crystal & symmetry & system & functional & remark & result \\
\hline
Al1 Co1 Si1 & Pnma & - & PBEsol+DMFT & - & largest persistent d-electron local moment in the paramagnet 0.085 Bohr magnetons; largest instantaneous d-shell magnetic moment 1.302 Bohr magnetons; QP mass enhancement 1.172 \\
Ni2 Np1 Si2 & I4/mmm & (110) plane strained biaxially by +2.25% & DFT-PBEsol & doubtful & net spin moment 0.0 μ_B/atom \\